Simulation summary

FeCoAl2 in I4/mmm, (211) surface; r2SCAN meta-GGA; surface energy per unit area 2.54 J/m2